Computed values

Compound, System, Method, Remark, ¹¹⁵In quadrupole coupling C_Q (eQV_zz/h) [MHz]
a-InGaZnO4, "In atom (bonded to 5 O; 2.33 Å from the defect) at an O vacancy holding one H (charge +1; as H on metal; the missing O was bonded to 3 In; nearest metals In at 2.0 Å, In at 2.1 Å, In at 2.3 Å, Zn at 3.1 Å and In at 3.1 Å)", HSE06 on r²SCAN geometries, "such values missed their lab check, which had only other elements; a learned potential made the glass", 327